Computed values

Ta (Im3̄m), diffusion of interstitial Br, exposed to Br₂ at 1 bar, extrapolated from infinite dilution, ignoring compound formation | RPBE + harmonic transition-state theory on rescaled r2SCAN geometries and vibrations (remark: not checked against measurements) | base-10 logarithm of the permeability in atoms per meter per second at 100 °C: -49.1 | base-10 logarithm of the permeability in atoms per meter per second at 400 °C: -19.6 | base-10 logarithm of the permeability in atoms per meter per second at 800 °C: -5.9